First-principles data

triclinic RbCrSnSe₄ (P1) (P1 ordering, 56% unlike pairs) was studied in MGGAC, where its net magnetic moment μ equals 0.43 μ_B/atom. tetragonal Fe₄Ni₂GaGe (P4̄m2) was studied in r2SCAN meta-GGA, where its net magnetic moment μ equals 1.36 μ_B/atom. Within HSE06 hybrid DFT, cubic Cu₂ZnO₄ (Fd3̄m) is found to have a net magnetic moment μ of 0.57 μ_B/atom. Within M06-SX, tetragonal SrFeAlSe₄ (P4/nbm) (at 3 GPa) is found to have a net magnetic moment μ of 0.71 μ_B/atom. Within BEEF-vdW, trigonal Co₃Ni₅Al₄ (P3m1) (remark: doubtful) is found to have a net magnetic moment μ of 0.31 μ_B/atom. cubic Ru₆CoIr (Pm3̄) was studied in r2SCAN meta-GGA, where its net magnetic moment μ equals 0.14 μ_B/atom. tetragonal CaRuO₄ (I4₁/amd) was studied in mBEEF, where its net magnetic moment μ equals 0.00 μ_B/atom. hexagonal LiEuBi (P6₃/mmc) was studied in r2SCAN meta-GGA, where its net magnetic moment μ equals 2.33 μ_B/atom.